MoCp2Cl2 adsorbed on Mo(110) precovered with 9.1 O per nm², A = 1.75 nm² by RPBE//rev-vdW-DF2 (remark: the same calculation in rev-vdW-DF2 missed its lab check on clean surfaces; an adsorbed state may be short-lived; it may split as it lands; it binds differently on the clean surface) -> change in adsorption energy from the clean surface (positive if weaker) 0.43 eV
COOH adsorbed on the Rh(211) surface with 1.7 preadsorbed acetylacetonate ligands per nm², 1.78 nm² cell, acac: acetylacetonate by r²SCAN+rVV10//rev-vdW-DF2 (remark: the same calculation in rev-vdW-DF2 missed its lab check on clean surfaces; the slab's lower magnetic state isn't used; the clean surface's cell may differ in width) -> change in adsorption energy from the clean surface (positive if weaker) -0.31 eV
TiCpCl3 adsorbed on Si-terminated C54-TiSi2(111) precovered with 17.6 Ti per nm², 1.36 nm² cell by rev-vdW-DF2 (remark: this method missed its lab check on clean surfaces; the program warned about an electronic state; an adsorbed state may be short-lived; it may split as it lands; it binds differently on the clean surface) -> change in adsorption energy from the clean surface (positive if weaker) -3.99 eV
RuCp2 adsorbed on Al-terminated RuAl(100) precovered with 16.1 H per nm², 1.61 nm² cell by r²SCAN+rVV10//rev-vdW-DF2 (remark: the same calculation in rev-vdW-DF2 missed its lab check on clean surfaces; it binds differently on the clean surface) -> change in adsorption energy from the clean surface (positive if weaker) -1.06 eV
SiH₂I₂ adsorbate on the Co/Si-terminated CoSi(100) surface carrying 1.9 C2H5C5H4 per nm², A = 1.56 nm² by r²SCAN+rVV10//rev-vdW-DF2 (remark: the same calculation in rev-vdW-DF2 missed its lab check on clean surfaces; it may split as it lands; an adsorbate has partly split; an adsorbed state may be short-lived; the slab's lower magnetic state isn't used; the clean surface's cell may differ in width) -> change in adsorption energy from the clean surface (positive if weaker) 0.18 eV
adsorbed CH₃CHOH on Ru(0001) bearing 1.3 preadsorbed 2,3-dimethylbutadiene (dmbd) molecules per nm², 1.59 nm² cell, dmbd: 2,3-dimethylbutadiene by r²SCAN+rVV10//rev-vdW-DF2 (remark: the same calculation in rev-vdW-DF2 missed its lab check on clean surfaces; the clean surface's cell may differ in width) -> change in adsorption energy from the clean surface (positive if weaker) 0.14 eV
SiH₃SiH₂SiH₂ adsorbed on Ni-terminated δ-Ni₂Si(100) (axes b < a < c) precovered with 13.4 Si per nm², A = 1.05 nm² by r²SCAN+rVV10//rev-vdW-DF2 (remark: the same calculation in rev-vdW-DF2 missed its lab check on clean surfaces; the surface itself rearranges; an adsorbate has partly split) -> change in adsorption energy from the clean surface (positive if weaker) 2.83 eV
H* on Ir(211) at an acac* precoverage of 1.6 nm⁻², 1.82 nm² cell, acac: acetylacetonate by rev-vdW-DF2 (remark: this method missed its lab check on clean surfaces; the layer has a lower arrangement that the search missed; the search may have missed a lower arrangement of the layer; the clean surface's cell may differ in width) -> change in adsorption energy from the clean surface (positive if weaker) 0.03 eV
AlCl₃ on Al/Ir-terminated IrAl(110) in the presence of preadsorbed fluorine (9.8 × 10¹⁴ atoms/cm²), A = 1.02 nm² by r²SCAN+rVV10//rev-vdW-DF2 (remark: the same calculation in rev-vdW-DF2 missed its lab check on clean surfaces; the surface itself rearranges; the layer rearranges into a lower form than its reference; an adsorbed state may be short-lived; it may split as it lands; the layer has a lower arrangement that the search missed; the search may have missed a lower arrangement of the layer; may include a further rebuilding of the surface; it binds differently on the clean surface) -> change in adsorption energy from the clean surface (positive if weaker) -0.31 eV
Ni(acac)2 adsorbed on Ni/Si-terminated NiSi(111) precovered with 2.6 H per nm², 1.54 nm² cell, acac: acetylacetonate by optB88-vdW//rev-vdW-DF2 (remark: the same calculation in rev-vdW-DF2 missed its lab check on clean surfaces; it binds differently on the clean surface) -> change in adsorption energy from the clean surface (positive if weaker) 0.06 eV
SiH3SiH2SiH2 adsorbed on Si-terminated NbSi2(10-12) precovered with 9.1 Cl per nm², 1.53 nm² cell by r²SCAN+rVV10//rev-vdW-DF2 (remark: the same calculation in rev-vdW-DF2 missed its lab check on clean surfaces; the surface itself rearranges; the layer rearranges into a higher form than its reference, and a lower one may exist; an adsorbed state may be short-lived; the layer has a lower arrangement that the search missed; the search may have missed a lower arrangement of the layer; may include a further rebuilding of the surface) -> change in adsorption energy from the clean surface (positive if weaker) 0.93 eV
SiH₂I₂/Si-terminated Mo₃Si(110) with an Br precoverage of 7.4 nm⁻², A = 1.35 nm² by rev-vdW-DF2 (remark: this method missed its lab check on clean surfaces; an adsorbed state may be short-lived; it may split as it lands; it binds differently on the clean surface) -> change in adsorption energy from the clean surface (positive if weaker) 1.47 eV